Simulation summary

PBE0-D3(BJ)//ωB97X-D3(BJ) gives the dissociative attachment process e + CrBr₂ → Br⁻ + CrBr in the gas phase (remark: not checked against measurements) a thermochemical threshold energy at 0 K of -0.12 eV.
PBEsol predicts that the interfacial H interstitial in the coincidence cell of tetragonal MoSi₂(110) on Ta-terminated WC-type TaN(0001) (one solute atom per 0.71 nm², matched at 4:9 surface cells, rotated by 0.1°, TaN strained by 2.8% and 2.5%) (remark: the same calculation in r2SCAN missed its lab check; an idealized interface, with no sites tried inside the TaN; the conductor would break within itself first) has a Rice-Wang change in the work of separation per solute atom (negative if embrittling) (solute on the TaN fracture surface) of -1.54 eV.
HSE06 (relaxed in HSE06) + transition-state theory with r²SCAN prefactors predicts that two H trapped at one O vacancy in amorphous Ga–Zn–O with an Ga:Zn cation ratio of 1:5 (mean over sites) (remark: a learned potential made the glass; not checked against measurements) has a log10 of the lowest-barrier hop's rate per second (charge 0, from two H on metals to H2, at 100 °C) of -10.7, a log10 of the lowest-barrier hop's rate per second (charge 0, from two H on metals to H2, at 250 °C) of -3.7 and a log10 of the lowest-barrier hop's rate per second (charge 0, from two H on metals to H2, at 400 °C) of 0.2.
HSE06 (relaxed in HSE06) gives absorbed moisture (a single H2O, molecular or as two -OH groups) in InGaZnO₄ quenched to the amorphous state at 270 K/ps (at a site beside a void where it rests at charge 0 as two hydroxyls, with O bonded to Ga at 1.88 Å, In at 2.14 Å, and O bonded to Ga at 1.90 Å, In at 2.24 Å) (remark: a learned potential made the glass; not checked against measurements, and a related check on crystals missed; one site in one model; includes a lasting rearrangement of the glass) an energy as two hydroxyls less that as the whole molecule of -0.44 eV.
r2SCAN predicts that an extra Co atom in organosilicate glass (SiCOH) with one methyl group to each Si (charge 0, mean over cells) (remark: not checked against measurements; the glass is a bond-switching model; charge or spin leaves the guest in some cells; an electronic state is unsure; a lower path may be missing; a saddle is unconfirmed) has a barrier to migrate 10 Å from its lowest site of 2.00 eV.
ωB97M-V/SMD//B3LYP-D4 predicts that the third transition state in the aqueous cleavage of the Si-N bond of Si(NHSiH3)2F-NHSiH3 (a cluster model of silicon nitride) by water (helped by F⁻) (3 further explicit waters, etchant at 1 mol/L, associative path; at this point: Si-N breaks) has a Si-N Wiberg bond order (bond to the leaving group) of 0.19, an intrinsic atomic orbital charge on the central Si of 1.83 e and an intrinsic atomic orbital charge on the leaving N of -0.99 e.
r2SCAN gives the Al-B pair (Al on Cu's site and interstitial B) in Cu (copper) in Fm3̄m (108-site supercell, 2.15 Å apart, sharing 4 host neighbours, B beside 5 Cu) (remark: not checked against measurements; the lone B has another site of nearly the same energy) a binding energy (positive if they attract) of -0.278 eV.
rev-vdW-DF2 gives NbCl5 adsorbed on bare RuAl(110) (coverage 1.00 per nm², intact) (remark: at best metastable, as a reacted form is lower in r2SCAN+rVV10) a shortest bond from adsorbate Nb to surface Al of 2.63 Å.
ωB97M-V with measured sublimation enthalpies and rev-vdW-DF2's formation energy of the solid predicts that the reaction Co(acac)2(g) + 2 SiH2I2(g) → CoSi2(s) + 2 CH3CCH(g) + 2 HCHO(g) + 2 CO(g) + H2(g) + 4 HI(g) (acac: acetylacetonate) (remark: this method missed its lab check) has a reaction enthalpy at 298 K of 8.15 eV.
r²SCAN-D4//ωB97X-D3(BJ) predicts that the gas-phase dissociation GaMe(NEt2) → GaMe + NEt2 (remark: not checked against measurements) has a bond dissociation energy at 0 K of 1.54 eV.
r²SCAN+rVV10 gives a single Ru adatom on Ta(110) with Ni in a quarter of its top layer (remark: this method missed its lab check on metal adatoms; the slab's magnetism may be an artefact; the added element's arrangement is assumed) an adsorption energy from the free atom (negative if bound) of -6.619 eV.
PBEsol predicts that the band of the antisymmetric Si-H stretch of SiH2 bonded to Cl and Ge (one mode per cell) at the reacting site after the step SiH2Cl2(g) → SiH2Cl* + Cl* (at two bonded surface atoms (bare Ge and bare Ge)) on otherwise H-covered Si(110) (1.3 nm² cell) (remark: not checked against measurements; the product may have lower forms) has an infrared intensity (per cell, field normal to the surface) of 0.3 km/mol.
DD-PBE0 on HSE06 geometries gives interstitial Na in alpha-quartz SiO2 in P3221 (charge 0, spin 1/2, about C1 symmetry, nucleus: O with 2 Si at 1.60 to 1.76 Å and 1 Na at 2.42 Å, 1.76 Å from the atom with the most spin) (remark: this charge is never the stable one) an isotropic ¹⁷O hyperfine coupling a of -130 MHz, an axial ¹⁷O hyperfine coupling b (A∥ = a + 2b) of -18.8 MHz, a quadrupole coupling eQVzz/h of ¹⁷O of -4.17 MHz and a net spin on the atom (in its Voronoi cell) of 0.132 electrons.
r²SCAN+rVV10 gives Y-substituted wurtzite Al₀.₇₅Sc₀.₂₅N (16.7% cation-site substitution) ((0001) film at +3% biaxial strain, one quasi-random Al28Sc12Y8N48 cell, uniform polarization reversal through the layered hexagonal structure) a spontaneous polarization (half the charge switched along c) of 78.3 μC/cm², a mean travel of the anions relative to the cations of 0.778 Å and an effective charge of an anion over its travel of -3.14 e.
transition-state theory on r²SCAN+rVV10 gives tricarbonyl(1,3-cyclohexadiene)ruthenium adsorbed on amorphous HfO₂ with 6.7 OH per 100 Å² of surface (1.19 nm² cell) (remark: not checked against measurements; one patch of a glass that a learned potential made) a Arrhenius activation energy of molecular desorption (250 °C) of 0.94 eV, a log10 of the prefactor of molecular desorption in s⁻¹ (250 °C) of 17.9, a log10 of the rate constant of molecular desorption in s⁻¹ (150 °C) of 6.7, a log10 of the rate constant of molecular desorption in s⁻¹ (250 °C) of 8.9, a log10 of the rate constant of molecular desorption in s⁻¹ (350 °C) of 10.3 and a log10 of the rate constant of molecular desorption in s⁻¹ (450 °C) of 11.3.
r2SCAN gives an O atom (bonded to 2 In and 2 Ga at 1.83 to 2.64 Å) in In-Ga-Zn oxide (amorphous, 2:2:1 metal atomic ratio) (defect-free, quenched sample 6) (remark: such values missed their lab check; a learned potential made the glass; the sign means little, as η is near 1) a quadrupole coupling C_Q of ¹⁷O of -3.11 MHz and a field-gradient asymmetry η of 0.99.
transition-state theory on optB88-vdW//r²SCAN+rVV10 predicts that the reaction Ru(tmm)(CO)3 → Ru(tmm)(CO)3* (between the inhibitors; Ru(tmm)(CO)3 = tricarbonyl(trimethylenemethane)ruthenium) at a full inhibitor layer of benzaldehyde (bound by benzaldehyde → C7H5O* + ½ H2; 2.5 per nm²), less one molecule per cell, on bare Ru(0001) (1.57 nm² cell, gas at 10 Pa) (remark: not checked against measurements; from a constrained structure, not a true saddle; the inhibitors move aside, over an unknown barrier; the top may be a constrained point on the way into the layer; with estimated vibrations) has a log10 of the rate constant of the reaction from the adsorbed state in s⁻¹ (250 °C) of 6.6.
CCSD(T)//ωB97X-D3(BJ) gives the reaction SO₂F(g) + e⁻ → SOF⁺(g) + O(g) + 2e⁻ (remark: not checked against measurements) a thermochemical threshold energy at 0 K of 13.33 eV.
LAK on r²SCAN geometries gives a Ga atom (bonded to 5 O at 1.84 to 2.20 Å) in amorphous In-Ga oxide (In:Ga = 1:1) (defect-free, quenched sample 3) (remark: such values missed their lab check; a learned potential made the glass) a quadrupole coupling C_Q of ⁷¹Ga of -18.8 MHz.
rev-vdW-DF2 gives a 6-layer stack of InSe in AbbA BccB CaaC AbbA BccB CaaC stacking (sites lettered from the bottom, anions in capitals) (remark: not checked against measurements) a valence band maximum relative to the vacuum above of -5.568 eV and a conduction band minimum relative to the vacuum above of -5.100 eV.
HSE06 on r²SCAN+rVV10 geometries predicts that the 180° (100) wall between ferroelectric domains of Pca21 orthorhombic ZrO₂ (with the tetragonal pattern kept and the polar layers in register, at -2% biaxial strain across the polar axis) (remark: not checked against measurements) has a wall energy of 208.1 mJ/m² and a barrier for the whole wall to move one step (with oxygen staying in its cation tetrahedron) of 53.2 mJ/m².
r²SCAN-D4/SMD//B3LYP-D4 with no outer waters predicts that aqueous complex formation ([Cd(H₂O)₇]^2+ + C₄H₄O₆^2- = [Cd(C₄H₄O₆)(H₂O)₅] + 2 H₂O) (ligand, in any protonation state: L-tartrate) (remark: the same calculation in ωB97M-V/SMD missed its lab check; the method's mean absolute error on like measurements is 8.8 log units) has a log10 of the binding constant at 25 °C of 7.2.
ωB97M-V//ωB97X-D3(BJ) gives the gas-phase dissociation TiCpCl2 → TiCpCl + Cl (remark: not checked against measurements) a bond dissociation energy at 0 K of 4.37 eV.
r²SCAN+rVV10 gives SiCl₄ adsorbed on fluorinated bixbyite Y₂O₃(111) with 3.1 bridging F per nm² (coverage 0.52 per nm², intact) (remark: at best metastable, as a reacted form is lower in r2SCAN+rVV10) a net Bader charge on the adsorbate of -0.04 e and a vacuum level shift on adsorption of 0.64 eV.